DFT results

Compound & Symmetry & System & Method & Density of states within about 0.4 eV of the Fermi level [states/eV per atom] \\
\hline
Ir11Ni & P-6m2 & Cu_Ir center (site 5 of 6), doped with 9.09% copper & WC & 1.251 \\